DFT results

| compound | case | method | remark | result |
|---|---|---|---|---|
| bare W(110) | surface W atom (bonded to 10 W, and to O of the adsorbate; 0.3 Å above the adsorbate-free surface's top heavy atom) beside intact adsorbed O2, coverage 0.88 per nm² | r2SCAN+rVV10 | at best metastable, as a reacted form is lower | shortest W–W bond 2.77 Å; upper end of the W–W bond-length range 3.26 Å; interatomic distance of the W-O bond (substrate to adsorbate) 1.82 Å |
| bare (111)-oriented aluminum surface | ordered monolayer of the carboxylic acid C7H5F9O2 (R-COOH → RCOO* + ½ H2, R = 1H,1H,2H,2H-perfluorohexyl), 3.63 molecules/nm², 1 per cell | rev-vdW-DF2 | this kind of calculation missed its lab check; such changes were mostly too negative; a thicker slab binds a little more weakly | work function shift ΔΦ on coating 0.29 eV |